Computed values

[transition-state theory on rev-vdW-DF2//r²SCAN+rVV10] non-crystalline SiO2 with 4.1 surface OH groups per square nanometer, reaction O-H* + HfI4 → O-HfI3* + HI at a full inhibitor layer of trimethoxy(propyl)silane (bound by Si(nPr)(OMe)3 + H* → SiC5H13O2* + CH4O; 2.8 per nm²), less one molecule per cell,, 1.45 nm² cell, gas at 10 Pa (remark: not checked against measurements; one patch of a glass that a learned potential made; the slab has a lower form; with estimated vibrations): log10 of the net rate per site in s⁻¹, ignoring competing reactions (150 °C) = 3.9, log10 of the net rate per site in s⁻¹, ignoring competing reactions (250 °C) = 3.6, log10 of the net rate per site in s⁻¹, ignoring competing reactions (350 °C) = 3.0